According to HSE, Sc$_2$SeS$_2$ (No. 71) has a formation enthalpy of -2.06 eV per atom.
At the r²SCAN level, Zn$_{11}$Ca (No. 141) shows a volumetric mass density of 6.78 g/cm^3, a decomposition energy (negative if stable) of 3 meV per atom, a cohesive energy of 1.72 eV per atom and an electronic density of states at the Fermi level N(E$_F$) of 0.17 per eV per atom.
At the Boltzmann equation in r2SCAN+U level, Cu2Al6O5(BO3)4 (Cm) (remark: without scattering by spins) shows a κ$_{lat}$ anisotropy ratio (max/min) at room temperature from BTE calculations using r2SCAN with a Hubbard U correction of 1.29, a lattice thermal conductivity along the least conductive direction at room temperature (BTE, r2SCAN+U) of 3.59 W m-1 K-1 and a r2SCAN+U direction-averaged lattice thermal conductivity κ$_L$ at room temperature of 4.20 W m-1 K-1.
At the HSE level, In$_{11}$Cu$_9$Se$_{20}$ (No. 82) shows a calculated band gap of 0.34 eV.
According to HSE, TiHfBa$_2$O$_6$ (No. 225) has a formation enthalpy of -3.34 eV per atom.
According to r2SCAN+U, MgMnGe2O6 (R3) has a volume of 10.1 A^3/atom.
At the HSEsol level, ZnMg$_2$Te$_3$ (No. 9) shows a formation enthalpy of -0.86 eV per atom.
At the r²SCAN level, La$_2$BaO$_4$ (No. 227) shows a formation enthalpy of -3.41 eV per atom.
According to r2SCAN's bands fitted to HSE06's (with spin-orbit coupling), HgMg$_3$Te$_4$ (No. 215) has an E$_{CBM}$ − E$_{VBM}$ of the bands used (HSE06+SOC) of 1.70 eV.
At the r2SCAN+rVV10 level, chalcopyrite zinc tin diarsenide (No. 122) shows a largest eigenvalue of κ$_{lat}$ (r2SCAN, phonon BTE, T = 300 K) of 18.68 W m-1 K-1 and an increase in lattice thermal conductivity on isotopic purification at room temperature (dispersion-corrected r2SCAN) of 2.7 %.
According to derived from AMSET without the carriers' screening of phonons (r2SCAN's bands fitted to HSE06's, with spin-orbit coupling), and from the phonons' Boltzmann equation (r2SCAN+rVV10), AgGaTeSe (I212121) has a p-type zT_max at 600 K with κ$_{lat}$ extrapolated from 300 K of 1.13.
At the r²SCAN level, TbGa3 (P63/mmc) shows a λ⟨ω²⟩ (r2SCAN, with any SOC correction) of 92 meV² and a logarithmic average phonon frequency ω$_{log}$ of 14.2 meV.